Computed values

formula	symmetry	case	functional	result
GaAuS$_2$	I$\bar{4}$2d	-	r²SCAN	cell volume per atom 21.4 Å³ per atom
GaIn$_7$Se$_4$S$_4$	P3m1	ε$_{biax}$ = +1.5% in the (0001) plane	r²SCAN+D3(BJ)	(0001) out-of-plane strain -1.078 %